Calculated properties

Q: What does ωB97X-D3(BJ) give for gaseous ZrHF3 (name: trifluorohydridozirconium)?
A: The Hirshfeld charge of the zirconium atom is 0.95 e, the Hirshfeld charge of the hydrogen atom is -0.17 e and the Hirshfeld charge per F atom is -0.26 e.

Task: estimate the HSE06 ΔSCF on r²SCAN+rVV10 geometries result for an N atom (in C6H20HfN3O3Zr; bonded to 2 C and Zr; one of 3 alike) of the adsorbed product of the step Hf-O-H* + Zr(NMe2)4 → Hf-O-Zr(NMe2)3* + HNMe2 (earlier: HfCl4 binds at O-H and loses Cl as HCl, then H2O replaces the grafted group's Cl with OH, releasing HCl (three times)) on α-cristobalite SiO2(101) surface with 4.9 single silanol groups per nm² (coverage 0.61 × 10¹⁴ cm⁻²) (remark: its lab check passed, but had no case like this; the product may have lower forms).
Answer: N 1s core ionization energy (relative to the vacuum level of the surface with no adsorbate, calibrated using one experimental peak) 403.00 eV

Task: estimate the r²SCAN on PBEsol geometries result for O interstitial at the (1/2)⟨110⟩ dislocation of 60° character in iridium in Fm-3m, cubic (b = 1/2⟨110⟩, ξ ∥ ⟨110⟩, (111) glide plane, defect repeated periodically every 8.1 Å along the line) (remark: this method missed its lab check in other metals).
Answer: binding energy to the dislocation (positive = attractive) 1.92 eV

Task: estimate the r²SCAN+rVV10//rev-vdW-DF2 result for the reaction CH3CHCH2* → CH3CCH2* + H* on N-terminated ε-TaN(10-11) (remark: the same calculation in rev-vdW-DF2 missed its lab check).
Answer: ETS − EIS, with the adsorbed reactant as initial state 0.90 eV and TS energy vs. gas-phase reactant -1.49 eV

Task: estimate the transition-state theory on optB88-vdW//r²SCAN+rVV10 result for the reaction Ru(tmm)(CO)3 → Ru(tmm)(CO)2* + CO* (Ru(tmm)(CO)3 = tricarbonyl(trimethylenemethane)ruthenium) at a full inhibitor layer of trichloro(propyl)silane (bound by Si(nPr)Cl3 → SiC3H7Cl* + 2 Cl*; 1.3 per nm²), less one molecule per cell, on pristine Ru(0001) (10 Pa gas pressure, 1.57 nm² cell) (remark: not checked against measurements; the inhibitors move aside, over an unknown barrier; the product can fall back, so it assumes a further step that takes 1 s; with estimated vibrations).
Answer: log10 of the site-normalised net rate (s⁻¹) at 150 °C, parallel reactions not considered 3.6, log10 of the site-normalised net rate (s⁻¹) at 250 °C, parallel reactions not considered 3.0 and log10 of the site-normalised net rate (s⁻¹) at 350 °C, parallel reactions not considered 2.5

Q: What does transition-state theory on rev-vdW-DF2//r²SCAN+rVV10 give for the reaction CoCp2 → Co(C5H5)* + C5H5* (CoCp2 = bis(cyclopentadienyl)cobalt) at a full inhibitor layer of bis(dimethylamino)dimethylsilane (bound by SiMe2(NMe2)2 → SiC6H17N2* + ½ H2; 0.7 per nm²) on pristine Co(0001) (10 Pa gas pressure, 1.47 nm² cell) (remark: not checked against measurements; from a constrained structure, not a true saddle; the inhibitors move aside, over an unknown barrier; with estimated vibrations)?
A: The log10 of the site-normalised net rate (s⁻¹) at 150 °C, parallel reactions not considered is -3.5, the log10 of the site-normalised net rate (s⁻¹) at 250 °C, parallel reactions not considered is -3.0 and the log10 of the site-normalised net rate (s⁻¹) at 350 °C, parallel reactions not considered is -2.7.

Task: estimate the DD-r²SCAN result for substitutional tungsten in diamond cubic silicon in Fd-3m, cubic (lowest-energy structure taken separately for each charge).
Answer: ΔV_rel (q = -1, EF = EV) 4.7 Å3, relaxation volume in charge state -1 with the Fermi level at the conduction band minimum 7.5 Å3, biaxial strain coefficient of the defect formation energy ((001) plane, tensile positive), lowest value over all orientations, charge state -1, Fermi energy at the valence-band edge -52 meV/%, maximum dE_f/dε over defect orientations for biaxial tensile strain in the (001) plane, q = -1, EF at the VBM -8 meV/%, minimum ∂E_form/∂ε over orientations, uniaxial tension along [110] with lateral relaxation, charge state -1, Fermi level at Ev -24 meV/% and maximum strain derivative of the defect formation energy over orientations, uniaxial tension along [110], charge state -1, Fermi level at the VBM -4 meV/%

Q: What does ωB97M-V//PBE0-D3(BJ) give for the gas-phase reaction Sn(OH)4 → Sn(OH)3 + OH (remark: not checked against measurements)?
A: The enthalpy of bond dissociation at 298 K is 368.4 kJ mol⁻¹, the ΔrG (298 K, 1 bar) is 319 kJ mol⁻¹, the ΔrG (500 K, 1 bar) is 287 kJ mol⁻¹ and the ΔrG (700 K, 1 bar) is 256 kJ mol⁻¹.

Task: estimate the LAK on r²SCAN geometries result for an In atom (bonded to 5 O; 2.57 Å from the defect) at interstitial H (charge +1; as a hydroxyl; nearest metals In at 2.5 Å, In at 2.6 Å, Zn at 2.8 Å, In at 3.1 Å and Ga at 3.3 Å) in amorphous mixed oxide of indium, gallium and zinc in the atomic proportions 10:1:1 (remark: such values missed their lab check, which had only other elements; a learned potential made the glass).
Answer: indium-115 quadrupolar coupling C_Q -120 MHz

Task: estimate the rev-vdW-DF2 result for AlCl3 adsorbed on Al/Ni-terminated NiAl(110) (remark: this method missed its lab check).
Answer: energy of adsorption (negative = exothermic) -1.69 eV and formation energy referenced to solid Al and gas-phase HCl and H2 -4.69 eV

Task: estimate the HSE result for wurtzite AlN co-doped with Li (12.5% of cation sites) and P (12.5% of cation sites) (zero pressure, one Al36Li6P6N48 SQS) (remark: this method missed its lab check).
Answer: computed bandgap (counting any defect levels) 1.9 eV

Task: estimate the r²SCAN+rVV10 result for the rearranged, fluorinated (10-10) surface of wurtzite ZnO with fluorine on it, after adsorbing 1.5 molecules of HF per square nanometer (surface area of 1.34 nm² per cell) (remark: a rebuilt layer, which a real surface needn't reach).
Answer: N_broken (back bonds, per cell) 18

Task: estimate the GGA-PBEsol result for adsorbed Cl* on the (110) facet of molybdenum in Im-3m, cubic (unreconstructed vicinal (5 4 -1) surface, steps along [1-11], terrace width 11.5 Å, one Cl per 8.1 Å of step length, Cl at a step site, bound to 2 step-edge and 1 terrace Mo atoms) (remark: not checked against measurements; on a coarse k-mesh; may be a saddle).
Answer: energy above the most favorable binding site at the step 0.23 eV

Task: estimate the transition-state theory on r²SCAN+rVV10 (no better than guessing on published processes) result for the initial uptake of tricarbonyl(cycloheptatriene)molybdenum after the inhibitor pyridine (100 Pa; a full layer wherever it stays) on bare Mo(110) versus amorphous SiO2 with 4.1 OH per nm² (precursor at 10 Pa) (remark: this method missed its lab check on sticking probabilities; first steps on ideal surfaces, not a film's selectivity; one patch of a glass that a learned potential made; the slab has a lower form; this approach missed its lab check on selectivity; uptake on Mo(110) is rough; uptake on SiO2 may be too low).
Answer: log10 of the uptake rate ratio of Mo(110) to SiO2 at 150 °C -29.3

Task: estimate the r²SCAN+rVV10 result for one Co atom on free-standing monolayer h-BN with a four-atom hole (one N and its three neighbours) whose 6 rim atoms are replaced by O (where it lands).
Answer: QB(Co) 0.08 e, Hirshfeld magnetic moment of Co 2.85 μB, total magnetisation 3 μB and nearest-neighbour Co–O distance 2.23 Å

Task: estimate the DD-r²SCAN result for silver substituting for hafnium in monoclinic hafnium oxide in P21/c, monoclinic (total spin moment of 1 μB in the 0 charge state and 0 μB in the -1 charge state) (remark: one charge is never the lowest (negative U); such values missed their lab check).
Answer: PL FWHM (0 K, electron capture, initial charge 0) 0.57 eV

Task: estimate the r²SCAN result for interstitial H in amorphous Ga-Zn oxide (Ga:Zn = 5:1) (174-atom sample no. 7) (remark: a learned potential made the glass; the activation energy is too high, to judge by measurements).
Answer: long-range diffusion barrier relative to the most stable site, q = +1 1.18 eV

Task: estimate the LAK on r²SCAN geometries result for an In atom (with a share of the trapped electrons; neighbours O at 2.10, 2.12, 2.32 and 2.40 Å; nearest metal In at 2.77 Å; 2.47 Å from the defect) at interstitial H (charge -1; as a hydroxyl; nearest metals In at 2.5 Å, In at 2.7 Å, Ga at 2.8 Å, In at 2.8 Å and In at 2.9 Å) in amorphous mixed oxide of indium, gallium and zinc in the atomic proportions 2:2:1 (remark: such values missed their lab check, which had only other elements; a learned potential made the glass; metals trap two of the electrons, and in HSE06 such forms are almost never as stable as charge +1; the sign means little, as η is near 1).
Answer: indium-115 quadrupolar coupling C_Q -249 MHz and quadrupolar asymmetry parameter ηQ 0.92

Task: estimate the r²SCAN on HSE06 geometries result for nitrogen substituting for oxygen in α-alumina in R-3c, rhombohedral (charge +2, spin 1/2, about C1 symmetry, nucleus: Al with 5 O at 1.85 to 1.99 Å and 1 N at 1.96 Å, 1.96 Å from the atom with the most spin).
Answer: aluminum-27 nuclear quadrupole coupling eQV_zz/h 4.21 MHz and ∫(ρ↑ − ρ↓) dV over the atom's Voronoi cell -0.005 electrons

Q: What does r²SCAN give for W on Si's site in a stack of amorphous SiO2 between W(110) electrodes with 1.8 more O per nm² (2.2 Å from the outermost electrode plane at interface 1, site bonded to 4 O, 8.8×10¹³ cm⁻²) (remark: one site in one model; the defect moves or rebonds away from this site; includes another atom's leaving its site; includes a wider rearrangement of the stack; not checked against measurements)?
A: The formation energy at the electrode's Fermi level (against bcc W and Si) is 2.71 eV.

Task: estimate the r²SCAN with HSE06 band edges result for titanium in an interstitial position in B20 ruthenium monosilicide (remark: a lower state may be missing; the guest may have taken a host atom's site; a further charge may be stable; this method missed its lab check).
Answer: highest stable charge state 2 e

Task: estimate the B2GP-PLYP-D3(BJ)//ωB97X-D3(BJ) result for the gas-phase dissociative ionization e⁻ + BMe(NH2) → BMe⁺ + NH2 + 2 e⁻ (remark: not checked against measurements).
Answer: thermochemical threshold Eth(0 K) 13.25 eV

Q: What does r²SCAN-D4/SMD//B3LYP-D4 with 12 explicit outer waters give for the substitution step from [CrO2(OH)2] + H2O2 to [CrO2(O2)(H2O)] + H2O in water (ligand, in any protonation state: peroxide) (remark: not checked against measurements, and ωB97M-V/SMD's mean absolute error on binding constants is 1.8 log units; a species often fell apart among outer waters)?
A: The log10(Keq) at T = 25 °C is 7.1.

Q: What does optB88-vdW//rev-vdW-DF2 give for a COD overlayer on Cu(111) (0.9 nm² cell, cod: 1,5-cyclooctadiene) (remark: not checked against measurements; at best metastable in rev-vdW-DF2)?
A: The adsorption energy per adsorbate averaged over the adlayer, 3.3 per square nanometre, negative if bound is -0.72 eV.